Computed values

[HSE06-D3(BJ)//r2SCAN+rVV10] OH-terminated amorphous SiO2 (4.1 OH nm⁻²), reaction Ru(tmm)(CO)3 → Ru(tmm)(CO)2* + CO (Ru(tmm)(CO)3 = tricarbonyl(trimethylenemethane)ruthenium) at a full inhibitor layer of butylphosphonic acid (bound by BuPO3H2 + OH* → PC4H10O3* + H2O; 3.4 per nm²), surface cell area 1.45 nm² (remark: not checked against measurements; from a constrained structure, not a true saddle; one patch of a glass that a learned potential made; the slab has a lower form): energy of the transition state with respect to the separated reactants = 3.13 eV, activation barrier from the adsorbed state = 3.88 eV, ΔETS = ETS(with inhibitor) − ETS(without inhibitor), best site on each surface = 2.19 eV
[r²SCAN] monoclinic InGaZnO4 (space group P2/m, No. 10), defect pair of a Ga antisite on the Zn site and a Mg dopant on a Zn site, Ga and Zn ordered in rows, charge +1, atom: Mg with 5 O at 1.96 to 2.20 Å, part of the defect: ground-state Bader charge of Mg = 1.67 e
[PBEsol ΔSCF on HSE06 geometries] non-crystalline SiO2 layer over a non-crystalline InGaZnO4 underlayer, In atom (bonded to 5 O at 2.00 to 2.34 Å; 3.4 Å from the defect's centre; 0.6 Å into the amorphous SiO2 from the interface) at an O vacancy (charge +2; 1.3 Å into the amorphous InGaZnO4 from the interface) in a stack (remark: atoms' shifts narrowly missed their lab check; one small model of the interface; includes a wider rearrangement of the stack; atoms move off their sites; includes this model's interface dipole; not converged with the cell's size): In 3d XPS peak shift toward higher binding energy from the average position inside the amorphous InGaZnO4 before the defect is introduced = 1.30 eV, indium 3d chemical shift excluding final-state screening, referred to the average photoemission line inside the amorphous InGaZnO4 film without the defect = 1.06 eV
[RPBE ΔSCF on r2SCAN+rVV10 geometries] (2×2)-O/Ru(0001) (0.25 ML, hcp hollow), N atom (bonded to 2 C and Si; one of 3 alike) of intact adsorbed SiH(NMe2)3, adsorption density 0.99 nm⁻² (remark: not checked against measurements; at best metastable, as a reacted form is lower): shift in nitrogen 1s binding energy from that of nitrogen bonded to 2 C and Si in tris(dimethylamino)silane vapour, on adding the work function of the surface without the adsorbate = 0.31 eV